DFT results

L21 Cu2TiIn (r2SCAN structure) was studied in r2SCAN+SOC, where its areal ballistic conductance for transport normal to the (001) plane equals 0.565 ×10¹⁵ S/m², its areal ballistic conductance for transport normal to the (110) plane equals 0.598 ×10¹⁵ S/m² and its areal ballistic conductance for transport normal to the (111) plane equals 0.639 ×10¹⁵ S/m².
Within PBEsol, orthorhombic SrNiIn4 (Cmcm, no. 63) (r2SCAN structure, axes a < c < b) is found to have an areal ballistic conductance for transport normal to the (111) plane of 0.525 ×10¹⁵ S/m².
Within HSE06, cubic Au2ScAl (Fm-3m, no. 225) (r2SCAN structure) is found to have an areal ballistic conductance for transport normal to the (001) plane of 0.665 ×10¹⁵ S/m², an areal ballistic conductance for transport normal to the (110) plane of 0.690 ×10¹⁵ S/m² and an areal ballistic conductance for transport normal to the (111) plane of 0.737 ×10¹⁵ S/m².
TaNiGe (Pnma) (r2SCAN structure, axes b < a < c) was studied in LAK, where its areal ballistic conductance for transport normal to the (001) plane equals 0.329 ×10¹⁵ S/m², its areal ballistic conductance for transport normal to the (100) plane equals 0.481 ×10¹⁵ S/m², its areal ballistic conductance for transport normal to the (010) plane equals 0.367 ×10¹⁵ S/m², its areal ballistic conductance for transport normal to the (110) plane equals 0.370 ×10¹⁵ S/m², its areal ballistic conductance for transport normal to the (101) plane equals 0.428 ×10¹⁵ S/m² and its areal ballistic conductance for transport normal to the (011) plane equals 0.358 ×10¹⁵ S/m².
orthorhombic TiAs2 (Pnnm, no. 58) (r2SCAN structure, axes c < a < b) was studied in HSE06, where its areal ballistic conductance for transport normal to the (001) plane equals 0.101 ×10¹⁵ S/m², its areal ballistic conductance for transport normal to the (100) plane equals 0.0707 ×10¹⁵ S/m², its areal ballistic conductance for transport normal to the (010) plane equals 0.132 ×10¹⁵ S/m², its areal ballistic conductance for transport normal to the (110) plane equals 0.0936 ×10¹⁵ S/m², its areal ballistic conductance for transport normal to the (101) plane equals 0.101 ×10¹⁵ S/m² and its areal ballistic conductance for transport normal to the (011) plane equals 0.105 ×10¹⁵ S/m².
Within HSE06, La7Pd3 (P63mc) (r2SCAN structure) is found to have an areal ballistic conductance for transport normal to the (0001) plane of 0.286 ×10¹⁵ S/m², an areal ballistic conductance for transport normal to the (10-10) plane of 0.196 ×10¹⁵ S/m², an areal ballistic conductance for transport normal to the (11-20) plane of 0.200 ×10¹⁵ S/m² and an areal ballistic conductance for transport normal to the (10-11) plane of 0.260 ×10¹⁵ S/m².
Ni2TaAl (Fm-3m) was studied in RPBE (remark: not checked against measurements; the lattice has imaginary phonons at 295 K in one or more functionals), where its areal ballistic conductance for transport normal to the (001) plane equals 0.572 ×10¹⁵ S/m², its areal ballistic conductance for transport normal to the (110) plane equals 0.606 ×10¹⁵ S/m², its areal ballistic conductance for transport normal to the (111) plane equals 0.636 ×10¹⁵ S/m² and its ⟨G/A⟩ in the ballistic limit, averaged over all plane normals equals 0.609 ×10¹⁵ S/m².
Within PBEsol, cubic SrPdSi (P213, no. 198) (r2SCAN structure) is found to have an areal ballistic conductance for transport normal to the (001) plane of 0.173 ×10¹⁵ S/m², an areal ballistic conductance for transport normal to the (110) plane of 0.184 ×10¹⁵ S/m² and an areal ballistic conductance for transport normal to the (111) plane of 0.189 ×10¹⁵ S/m².
Within r2SCAN+SOC, Ca2Rh5B4 (Fmmm) (r2SCAN structure, axes a < b < c) is found to have an areal ballistic conductance for transport normal to the (001) plane of 0.414 ×10¹⁵ S/m², an areal ballistic conductance for transport normal to the (100) plane of 0.408 ×10¹⁵ S/m², an areal ballistic conductance for transport normal to the (010) plane of 0.359 ×10¹⁵ S/m², an areal ballistic conductance for transport normal to the (110) plane of 0.403 ×10¹⁵ S/m², an areal ballistic conductance for transport normal to the (101) plane of 0.410 ×10¹⁵ S/m² and an areal ballistic conductance for transport normal to the (011) plane of 0.408 ×10¹⁵ S/m².
Within RPBE, hexagonal Li2Pt (P6/mmm, no. 191) (remark: not checked against measurements; the lattice has imaginary phonons at 295 K in one or more functionals) is found to have an areal ballistic conductance for transport normal to the (0001) plane of 0.836 ×10¹⁵ S/m², an areal ballistic conductance for transport normal to the (10-10) plane of 0.320 ×10¹⁵ S/m², an areal ballistic conductance for transport normal to the (11-20) plane of 0.311 ×10¹⁵ S/m², an areal ballistic conductance for transport normal to the (10-11) plane of 0.698 ×10¹⁵ S/m² and a ⟨G/A⟩ in the ballistic limit, averaged over all plane normals of 0.543 ×10¹⁵ S/m².
Within r2SCAN+SOC, orthorhombic HfNiGe (Pnma, no. 62) (r2SCAN structure, axes b < a < c) is found to have an areal ballistic conductance for transport normal to the (111) plane of 0.0695 ×10¹⁵ S/m².
Within LAK, fluorite-type PtAl2 (Fm-3m, no. 225) (remark: not checked against measurements) is found to have an areal ballistic conductance for transport normal to the (001) plane of 0.928 ×10¹⁵ S/m², an areal ballistic conductance for transport normal to the (110) plane of 0.899 ×10¹⁵ S/m², an areal ballistic conductance for transport normal to the (111) plane of 0.927 ×10¹⁵ S/m² and a ⟨G/A⟩ in the ballistic limit, averaged over all plane normals of 0.917 ×10¹⁵ S/m².
Within LAK, hexagonal YPdAl (P-62m) (r2SCAN structure) is found to have an areal ballistic conductance for transport normal to the (0001) plane of 0.724 ×10¹⁵ S/m², an areal ballistic conductance for transport normal to the (10-10) plane of 0.420 ×10¹⁵ S/m², an areal ballistic conductance for transport normal to the (11-20) plane of 0.424 ×10¹⁵ S/m² and an areal ballistic conductance for transport normal to the (10-11) plane of 0.701 ×10¹⁵ S/m².
cubic Ti4P3 (I-43d, no. 220) (r2SCAN structure) was studied in LAK, where its areal ballistic conductance for transport normal to the (001) plane equals 0.461 ×10¹⁵ S/m², its areal ballistic conductance for transport normal to the (110) plane equals 0.450 ×10¹⁵ S/m² and its areal ballistic conductance for transport normal to the (111) plane equals 0.466 ×10¹⁵ S/m².
orthorhombic TaFeP (Pnma, no. 62) (r2SCAN structure, axes b < a < c) was studied in r2SCAN+SOC, where its areal ballistic conductance for transport normal to the (001) plane equals 0.175 ×10¹⁵ S/m², its areal ballistic conductance for transport normal to the (100) plane equals 0.166 ×10¹⁵ S/m², its areal ballistic conductance for transport normal to the (010) plane equals 0.217 ×10¹⁵ S/m², its areal ballistic conductance for transport normal to the (110) plane equals 0.201 ×10¹⁵ S/m², its areal ballistic conductance for transport normal to the (101) plane equals 0.175 ×10¹⁵ S/m² and its areal ballistic conductance for transport normal to the (011) plane equals 0.211 ×10¹⁵ S/m².
Within HSE06, hexagonal Mg3In (P63/mmc, no. 194) (r2SCAN structure) is found to have an areal ballistic conductance for transport normal to the (0001) plane of 0.742 ×10¹⁵ S/m², an areal ballistic conductance for transport normal to the (10-10) plane of 0.687 ×10¹⁵ S/m², an areal ballistic conductance for transport normal to the (11-20) plane of 0.705 ×10¹⁵ S/m² and an areal ballistic conductance for transport normal to the (10-11) plane of 0.740 ×10¹⁵ S/m².
Within r2SCAN, cubic Li2MgPb (Fm-3m, no. 225) (r2SCAN structure) is found to have an areal ballistic conductance for transport normal to the (001) plane of 0.369 ×10¹⁵ S/m², an areal ballistic conductance for transport normal to the (110) plane of 0.392 ×10¹⁵ S/m² and an areal ballistic conductance for transport normal to the (111) plane of 0.399 ×10¹⁵ S/m².
Within r2SCAN+SOC, orthorhombic Pd5Ga3 (Pbam, no. 55) (r2SCAN structure, axes c < a < b) is found to have an areal ballistic conductance for transport normal to the (001) plane of 0.461 ×10¹⁵ S/m², an areal ballistic conductance for transport normal to the (100) plane of 0.400 ×10¹⁵ S/m², an areal ballistic conductance for transport normal to the (010) plane of 0.379 ×10¹⁵ S/m², an areal ballistic conductance for transport normal to the (110) plane of 0.391 ×10¹⁵ S/m², an areal ballistic conductance for transport normal to the (101) plane of 0.447 ×10¹⁵ S/m² and an areal ballistic conductance for transport normal to the (011) plane of 0.460 ×10¹⁵ S/m².
orthorhombic Pd2As (Cmc21, no. 36) (r2SCAN structure, axes a < c < b) was studied in PBEsol, where its areal ballistic conductance for transport normal to the (111) plane equals 0.300 ×10¹⁵ S/m².
tetragonal Ru4Al3B2 (P4/mmm, no. 123) (r2SCAN structure) was studied in r2SCAN+SOC, where its areal ballistic conductance for transport normal to the (001) plane equals 0.446 ×10¹⁵ S/m², its areal ballistic conductance for transport normal to the (100) plane equals 0.252 ×10¹⁵ S/m², its areal ballistic conductance for transport normal to the (110) plane equals 0.260 ×10¹⁵ S/m², its areal ballistic conductance for transport normal to the (101) plane equals 0.429 ×10¹⁵ S/m² and its areal ballistic conductance for transport normal to the (111) plane equals 0.414 ×10¹⁵ S/m².
Within r2SCAN+SOC, orthorhombic HfOsSi (Ima2, no. 46) (r2SCAN structure, axes c < a < b) is found to have an areal ballistic conductance for transport normal to the (111) plane of 0.243 ×10¹⁵ S/m².
LaNiC2 (Amm2) (r2SCAN structure, axes a < b < c) was studied in r2SCAN, where its areal ballistic conductance for transport normal to the (001) plane equals 0.359 ×10¹⁵ S/m², its areal ballistic conductance for transport normal to the (100) plane equals 0.532 ×10¹⁵ S/m², its areal ballistic conductance for transport normal to the (010) plane equals 0.430 ×10¹⁵ S/m², its areal ballistic conductance for transport normal to the (110) plane equals 0.506 ×10¹⁵ S/m², its areal ballistic conductance for transport normal to the (101) plane equals 0.505 ×10¹⁵ S/m² and its areal ballistic conductance for transport normal to the (011) plane equals 0.397 ×10¹⁵ S/m².
Within LAK, L12 Pt3Zn (r2SCAN structure) is found to have an areal ballistic conductance for transport normal to the (001) plane of 1.12 ×10¹⁵ S/m², an areal ballistic conductance for transport normal to the (110) plane of 1.13 ×10¹⁵ S/m² and an areal ballistic conductance for transport normal to the (111) plane of 1.15 ×10¹⁵ S/m².
B2 RuGa (r2SCAN structure) was studied in r2SCAN+SOC, where its areal ballistic conductance for transport normal to the (001) plane equals 1.22 ×10¹⁵ S/m², its areal ballistic conductance for transport normal to the (110) plane equals 1.27 ×10¹⁵ S/m² and its areal ballistic conductance for transport normal to the (111) plane equals 1.28 ×10¹⁵ S/m².